DFT results

crystal; system; theory; remark; ΔΦ_B,n (> 0 when the effective work function increases) [eV]
N_O in a stack of (010)-oriented m-HfO2 between (001)-oriented TiN electrodes with an O excess of 3.7 nm⁻²; in monoclinic HfO2, 4.3 Å from the outermost electrode layer at interface 1, site with 3 Hf nearest neighbours, areal density 9.4×10¹³ cm⁻²; HSE06; "one site in one model; only its sign was checked against measurements"; 0.16